Calculated properties

1. TaWCrC in No. 164: r2SCAN meta-GGA (remark: doubtful: it includes the strain energy of another functional's geometry) ΔE_f 0.1 eV atom⁻¹
2. In3Al3PAs5 in No. 156: PET-OMAD-S (machine-learned potential) ΔE_f -0.3 eV atom⁻¹
3. Cu3Si in No. 187: DFT (PBEsol) ΔE_f 0.0 eV atom⁻¹ [observed: Cu3Si (phase not stated): formation enthalpy = -13.6 kJ/mol]
4. RuNiCo2 in P4/mmm: DFT-LDA (remark: doubtful: it includes the strain energy of another functional's geometry) ΔE_f 0.2 eV atom⁻¹
5. MnCoPd in No. 156: MACE-MPA-0 (machine-learned potential) ΔE_f 0.1 eV atom⁻¹
6. InGa2AlO6 in No. 146: DFT (PBEsol) ΔE_f -2.1 eV atom⁻¹
7. GeSnS2 in Pma2: MACE-MPA-0 (machine-learned potential) (remark: doubtful: it includes the strain energy of another functional's geometry) ΔE_f -0.3 eV atom⁻¹
8. Ga3Al3As2Sb4 in No. 8: DFT (PBEsol) ΔE_f -0.2 eV atom⁻¹
9. ZrWTe8 in No. 89: DFT (PBEsol) ΔE_f -0.3 eV atom⁻¹
10. Sr2NbPbO6 in No. 123: DFT-LDA (remark: doubtful: it includes the strain energy of another functional's geometry) ΔE_f -2.6 eV atom⁻¹
11. ScGe2TaO8 in I-4: MACE-MPA-0 (machine-learned potential) ΔE_f -2.5 eV atom⁻¹
12. TiWGe2 in No. 25: DFT (PBE) ΔE_f -0.1 eV atom⁻¹